anatase (TiO₂), Bi_Ti, charge 0, spin 1/2, about D2d symmetry, nucleus: Ti with 6 O at 1.89 to 2.04 Å, 3.85 Å from the atom with the most spin, mean of 4 alike by r²SCAN on HSE06 geometries (remark: this charge is never the stable one; in a test radical the isotropic part was over 25% off the all-electron value) → ⁴⁷Ti isotropic hyperfine coupling constant 0.24 MHz, A_dip(⁴⁷Ti) (A∥ = A_iso + 2A_dip) 0.47 MHz
hafnium oxide HfO₂ in Pca2₁, V_O–Ti_Hf center, charge -1, spin 1/2, on the O site with 4 Hf at a mean 2.18 Å, about C1 symmetry, nucleus: Ti with 6 O at 1.99 to 2.56 Å, part of the defect and with the most spin by DD-PBE0 on HSE06 geometries (remark: transition-metal guests' couplings missed their lab check; much of the isotropic part may be the PAW potential's error; the electron may be partly the host's own; the orbital term is left out, and may be large) → ⁴⁷Ti isotropic hyperfine coupling constant 36.8 MHz